formula, case, functional, remark, result
Mo(C6H6)2 on the bare molybdenum (110) surface, "coverage 0.89 per nm², intact", r²SCAN+rVV10, "this method missed its lab check; partly dissociated, with a bond stretched by over 18%", "E_slab+ads − E_slab − E_ads,free -4.63 eV"
(CH3)3CNH2/Rh(111) with 1.9 EtCp nm⁻² preadsorbed, 1.57 nm² cell, r²SCAN+rVV10//rev-vdW-DF2, the same calculation in rev-vdW-DF2 missed its lab check on clean surfaces; the slab's lower magnetic state isn't used, chemisorption or physisorption energy (negative if bound) -1.28 eV
(CH3)3CNH2 adsorbed on Ru(0001) precovered with 2.0 CH2CHCHCH2 per nm², 1.02 nm² cell, optB88-vdW//rev-vdW-DF2, the same calculation in rev-vdW-DF2 missed its lab check on clean surfaces, chemisorption or physisorption energy (negative if bound) -1.22 eV; shift in adsorption energy vs. the clean surface (positive if weaker) 0.26 eV
atomic I adsorbed on Si-terminated tetragonal WSi2(112) precovered with 4.8 Cl per nm², 1.24 nm² cell, rev-vdW-DF2, "this method missed its lab check on clean surfaces; the surface itself rearranges; the layer rearranges into a higher form than its reference, and a lower one may exist", chemisorption or physisorption energy (negative if bound) -1.98 eV; shift in adsorption energy vs. the clean surface (positive if weaker) 0.77 eV
Ir(MeCp)(chd) adsorbed on Ir(211) precovered with 1.6 (MeCp) per nm², "1.82 nm² cell, chd: 1,3-cyclohexadiene", rev-vdW-DF2, "this method missed its lab check on clean surfaces; an adsorbate's ring lies on the surface, and has nearly left its metal", chemisorption or physisorption energy (negative if bound) -3.14 eV
Al(CH3)2Cl_ad on the RhAl(110) facet terminated by both Al and Rh and already bearing PF3 at a surface density of 3.0 nm⁻², 1.01 nm² cell, RPBE//rev-vdW-DF2, the same calculation in rev-vdW-DF2 missed its lab check on clean surfaces, chemisorption or physisorption energy (negative if bound) 0.24 eV; shift in adsorption energy vs. the clean surface (positive if weaker) 0.80 eV
"W(NtBu)2(NMe2)2 adsorbed on hydroxylated rutile SnO2(110), with 4.7 terminal OH and 4.7 bridging OH per nm²", "coverage 0.58 per nm², intact", r²SCAN+rVV10, "not checked against measurements; the gap nearly closes, so it's sensitive to the cell and method; depends on the slab's thickness; at best metastable, as a reacted form is lower in r2SCAN+rVV10", "E_slab+ads − E_slab − E_ads,free -0.97 eV"
EtOH adsorbed on bare amorphous HfO2, "coverage 0.84 per nm², intact", rev-vdW-DF2//r²SCAN+rVV10, "not checked against measurements; one small patch, and a learned potential made the glass; at best metastable, as a reacted form is lower in r2SCAN+rVV10", "E_slab+ads − E_slab − E_ads,free -1.77 eV"